bare RuAl(110), Cl atom (bonded to Al and 2 Ru of the surface; one of 2 alike) of reacted NbCl5 (split into Cl3Nb (on Al and Ru) and 2 × Cl (on Al and Ru)), coverage 1.00 per nm² by r2SCAN+rVV10 (remark: other products may be lower) -> interatomic distance of the Cl-Al bond (adsorbate to substrate) 2.40 Å, minimum adsorbate–substrate bond length d(Cl–Ru) 2.47 Å, longest adsorbate–surface Cl–Ru bond 2.49 Å, vertical distance above the highest heavy atom of the adsorbate-free surface 1.9 Å